DFT results

Q: What does r2SCAN+rVV10 give for a free-standing (10-10) film of 4 cation layers cut from hexagonal (P-3m1) La2O3 (orientation given in the axes of a 3.9 × 3.9 × 6.1 Å cell, both faces clean) (remark: not checked against measurements; it may have no barrier to the lower form; only metastable)?
A: The surface stress along the cell's 3.93 Å edge (positive if tensile) is 3.49 N/m, the surface stress perpendicular to the cell's 3.93 Å edge (positive if tensile) is -0.77 N/m and the magnitude of the shear surface stress along the cell's 3.93 Å edge is 0.34 N/m.